Computed values

According to G0W0 from r2SCAN (with r2SCAN's spin-orbit coupling added), K2SnGeH6 in Pmc21 has a theoretical least direct gap by G0W0 with spin-orbit coupling of 3.98 eV and a theoretical excess of the least direct gap over the band gap by G0W0 with spin-orbit coupling of 0.00 eV.
At the DFT-PBEsol level, hexagonal ZnSrGe in #194 shows a phonon-limited resistivity at 300 K of 95 μΩ cm.
At the r2SCAN+U+rVV10 level, orthorhombic CrOCl in #59 shows a density-of-states mass of the electrons of 2.20 mₑ, an electrons' least distance to the next band, among the states near their edge of 0.16 eV, an electron mass in the lightest direction of 1.19 mₑ, an electron mass in the heaviest direction of 7.90 mₑ, an electrons' distance to the next band at their edge of 0.41 eV and a density-of-states mass of the holes of 0.94 mₑ.
According to r2SCAN+D4, CdCl2-type CdBr2 has a theoretical least direct gap of 3.61 eV. Experiment gives it a band gap of 4.5 eV.
According to DFT (r2SCAN), Li4TeO5 in P-1 has a formation energy of -1.9 eV/atom.
At the DFT (r2SCAN) level, rhombohedral TlCsH in #166 shows a density of 5.66 g/cm³, an energy above competing phases of -12 meV/atom, a cohesive energy of 1.89 eV/atom and a states at Fermi level of 0.06 per eV per atom.
According to r2SCAN+rVV10, cubic VNa3S4 in #217 has a lowest optical vibration at Γ of 81 cm⁻¹, a highest vibration at Γ, with the longitudinal shift of 495 cm⁻¹ and a mean frequency of the polar vibrations of 97 cm⁻¹.
According to r2SCAN+rVV10, tetragonal SiO2 in #122 has a static dielectric constant of 4. Experiment gives SiO2 (amorphous, fused quartz) a static permittivity of 3.9 (at 1 MHz).
At the G0W0 with the Bethe-Salpeter equation (from r2SCAN) level, orthorhombic Ca4F7 in #71 shows a theoretical optical gap by G0W0 and the Bethe-Salpeter equation of 1.73 eV, an energy of the lowest direct exciton by G0W0 and the Bethe-Salpeter equation of 1.73 eV and a theoretical binding energy of the exciton that the optical gap counts of 1.03 eV.
According to r2SCAN+rVV10, averaged at 300 K, tetragonal CrLaBaS4 in #107 has a mean hole mass of 1.40 mₑ.
According to HSE06 with spin-orbit coupling, orthorhombic AuNaTe in #62 has an excess of the least direct gap over the band gap by HSE06 with spin-orbit coupling of 0.10 eV and a narrowing of HSE06's band gap by spin-orbit coupling of 0.22 eV.
According to r2SCAN+rVV10, orthorhombic Fe2SeS2 in #44 has a theoretical band gap of 0.5 eV.